Q: What does DFT (PBEsol) give for SnScTe in P4/nmm (-1% isotropic strain within the (001) plane)?
A: The cell parameter a is 4.011 Å, the unit-cell parameter c is 8.896 Å, the D_calc is 6.758 g cm⁻³, the mean nearest-neighbor separation is 2.928 Å, the shortest center-to-vertex distance in the Te coordination polyhedron is 2.974 Å and the longest Te bond length in the first coordination shell is 3.087 Å.

Q: What does DFT (PBEsol) give for Rb2PbO3 in Cmc21 (remark: without LO-TO splitting)?
A: The highest optical phonon frequency at Γ is 578 cm⁻¹.

Task: estimate the DFT (PBEsol) result for CuAgZn in I4mm.
Answer: lowest zone-center optical phonon frequency (negative if imaginary) 138.4 cm⁻¹, ρph(300 K) in the ab plane 4.333 micro-ohm cm, 300 K lattice-scattering resistivity along c 5.737 micro-ohm cm, electron-phonon mass enhancement parameter λ 0.300 and electronic mean free path ℓ at 300 K 17.26 nm

Q: What does hybrid DFT (HSE06) give for Rh5Zn in P4/mmm (+2.4% biaxial strain in the (001) plane)?
A: The volume per atom is 14 Å³/atom.

Q: What does HISS give for As₂GaN₃ in P3m1 (remark: doubtful: it relaxed to a cell whose proportions differ from the given one's by over 8%)?
A: The volume per atom is 18 Å³/atom.

Q: What does DFT (r2SCAN) give for NiPtNb₂ in I4/mmm?
A: The cell parameter a is 3.881 Å, the unit-cell parameter c is 8.054 Å, the D_calc is 12.04 g cm⁻³ and the mean nearest-neighbor separation is 2.744 Å.

Task: estimate the PET-OMat-S (machine-learned potential) result for Cd₂TlMn₃Ti₆ in Cmmm.
Answer: arithmetic mean of the Voigt and Reuss shear moduli 37.15 GPa, Young's modulus (Voigt–Reuss–Hill average) 100.2 GPa, ν (Hill average) 0.348, vL (polycrystal) 4.613 km/s, polycrystalline shear wave velocity 2.228 km/s and θD from elastic constants 294.1 K

Q: What does DFT (r2SCAN) give for CdZn5STe3Se2 in Cm?
A: The ΔEf is -0.7 eV per atom.